Calculated properties

At the harmonic transition-state theory on rev-vdW-DF2 level, the reaction CHCHCCHCCH* + O* → CHCCHCCHC* + OH* on Rh(100) (remark: this method missed its lab check on barriers) shows a log10 of the forward rate constant in s⁻¹ (200 °C, per site at unit coverages) of 0.8, a log10 of the forward rate constant in s⁻¹ (300 °C, per site at unit coverages) of 2.9, a log10 of the forward rate constant in s⁻¹ (400 °C, per site at unit coverages) of 4.3 and a log10 of the backward rate constant in s⁻¹ (300 °C, per site at unit coverages) of 2.9.